DFT results

| crystal | symmetry | case | method | remark | γ_surf [J/m^2] |
|---|---|---|---|---|---|
| (001)-oriented AgLaF₄ surface | P4/mmm | - | r²SCAN | - | 0.47 |
| (311)-oriented IrMoTi₂ surface | Fm-3m | - | LDA | - | 3.04 |
| (112)-oriented Zn₆Rh₅Mn surface | Immm | - | r²SCAN | - | 1.78 |
| Mg2ZnSe2S | Cmc21 | (010) surface | r²SCAN | - | 0.49 |
| (041)-oriented NiZrH₃ surface | Cmcm | spin-unpolarized | r²SCAN | - | 1.39 |
| magnesium chromite (MgCr₂O₄) | Fd-3m | (100) face | r2SCAN+U+rVV10 | may be polar | 2.26 |
| (010)-oriented Ti₆N₅ surface | C2/m | - | r²SCAN | - | 1.61 |
| (0001)-oriented hexagonal lithium zinc antimonide surface | - | - | r²SCAN | - | 0.42 |